Computed values

OH-terminated α-cristobalite SiO2(101) with 4.9 single Si-OH groups per nm², band of the rock of CH3 bonded to Si (the 3rd highest in wavenumber of 3 such; one mode per cell) at the reacting site before the step O-SiMe3* + ZnEt2 → O-ZnEt* + SiMe3Et (earlier: SiMe3(NMe2) binds at O-H and loses NMe2 as HNMe2), 1.6 nm² cell
functional: PBEsol
remark: such values missed their lab check in r2SCAN+rVV10; less sure, as it couples to atoms that were held
ν̃_harm: 640 cm^-1